compound & space group & method & result & expt. \\
\hline
3C-SiC:VV⁰ (back atom: Sn) at ε = (−2, −1.1, −2)% & - & PBE spin-spin tensor & zero-field splitting parameter D 1669 MHz; ZFS parameter E 76.6 MHz & - \\
ZnGaPS & #160 & r2SCAN+rVV10 & formation energy per atom -0.72 eV/atom & - \\
LiCl·H2O & Amm2 & r2SCAN meta-GGA & formation energy per atom -1.41 eV/atom & LiCl(H2O)1 (phase not stated): formation enthalpy -170.31 kcal/mol, or -1.4771 eV/atom (298 K) \\
CaAgSF & #73 & r2SCAN meta-GGA & cell volume per atom 17.3 A^3/atom & - \\